First-principles data

PdAuSn (I4mm, no. 107), Cu_Au defect, 1 of 9 replaced
functional: r2SCAN+SOC
substitution energy: 0.15 eV

HgBr₂ (P3̄m1, no. 164)
functional: mBEEF
calculated band gap: 2.15 eV
lab value: HgBr2 (Cmc21): band gap = 3.5 eV (end member of Hg(Br,I)2 series)

Rh3Al (P4/mbm), Pb substituting for Al, 1 in 8
functional: HISS
density of states within about 0.4 eV of the Fermi level: 0.464 states/eV per atom

IrInO₄ (I4₁md, no. 109), Vac_In⁰ defect, supercell size: 24 atoms, reference: pure elements
functional: DFT (PBEsol)
formation energy: 5.74 eV

Co3CdN (Pm-3m), O substituting for N, 12.5% O
functional: DFT (r2SCAN)
density of states within about 0.4 eV of the Fermi level: 0.672 states/eV per atom
spin polarisation near the Fermi level: -70.50 %
net spin moment of the cell: 30.25 μB
largest spin moment on one atom: 1.283 μB

CuB₂SnO₆ (P1̄, no. 2), Vac_O⁰ defect (site 2 of 3), 30-atom supercell
functional: DFT (r2SCAN)
mean outward shift of the defect site's first shell of neighbours: 0.452 Å
largest shift of a host atom: 0.463 Å

Al2Te2ClI (Cm)
functional: MN15
calculated widest gap near the Fermi level: 4.167 eV
calculated gap between filled and empty levels: 4.167 eV

Ti3Ir (Fm-3m), (110) surface, 11.0 Å film
functional: hybrid DFT (HSE06)
calculated band gap: 0.00 eV
lab value: bulk Ti3Ir (A15, Pm-3n): band gap = 0 eV (a metal, no gap)

PdTe2 (Pnma), Se substituting for Te (site 2 of 2), 1 in 16
functional: PET-OMAD-S (machine-learned potential)
substitution energy: 0.14 eV

Nb₃Rh (Pm3̄n, no. 223), Pb_Rh defect, 1 of 8 replaced
functional: DFT (r2SCAN)
substitution energy: 1.94 eV

β-AgGaO₂, Pb_Ga defect, 1 of 8 replaced
functional: DFT (r2SCAN)
lattice constant a: 5.621 Å
lattice constant b: 7.194 Å
lattice constant c: 5.565 Å
mean distance from the doped site to its 4 nearest neighbours: 2.158 Å
change in volume per atom: 3.136 %

CuHg₂GaTe₄ (I4̄2m, no. 121), Ni_Cu defect, 1 of 4 replaced
functional: rev-vdW-DF2
net spin moment of the cell: 1.045 μB
largest spin moment on one atom: 0.585 μB

Zn₆S₅Se(101̄0) slab (P31m, no. 157), 5.7 Å thick layer
functional: DFT (LDA)
ionization potential: 6.20 eV

RuAl2 (I4/mmm), Na substituting for Ru, 1 in 9
functional: DFT (PBEsol)
calculated gap between filled and empty levels: 0.000 eV

MgBi₂Te₄ (R3̄m, no. 166), two-dimensional crystal, 2 layers thick
functional: HSE06+D3
calculated band gap: 1.35 eV

CaPt₇Sb₂P₂ (I4/mmm, no. 139), Vac_Sb⁰ defect, supercell size: 24 atoms, reference: pure elements
functional: PET-OMat-S (machine-learned potential)
formation energy: 2.30 eV

ZrVS₄(010) slab (Pc, no. 7), 18.1 Å thick layer
functional: DFT (PBEsol)
work function: 5.16 eV

Cu3SbTe4 (I-42m), (100) surface, 9.0 Å film
functional: HISS
work function: 5.54 eV

ScSe₅ (Cmcm, no. 63), Bi_Se defect (3-fold site), 1 of 30 replaced
functional: rVV10
remark: doubtful
density of states within about 0.4 eV of the Fermi level: 0.270 states/eV per atom

Y5NiSe4 (I4/m), (110) surface, 12.6 Å film
functional: MACE-MPA-0 (machine-learned potential)
surface energy: 0.65 J/m2

Ir₃Rh₂(110) slab (I4/mmm, no. 139), 7.6 Å thick layer
functional: HSE12s
density of states within about 0.2 eV of the Fermi level: 1.236 states/eV per atom

CaNbB₄(112̄0) slab (P6/mmm, no. 191), 7.7 Å thick layer
functional: HSE12s
density of states within about 0.2 eV of the Fermi level: 0.319 states/eV per atom

CsCdAs, (100) film, about 9 Å thick (on the ordered crystal's own axes)
functional: HISS
calculated smallest direct gap: 1.226 eV

Ag₂HgSiSeTe₃ (Cm, no. 8)
functional: HISS
calculated band gap: 1.15 eV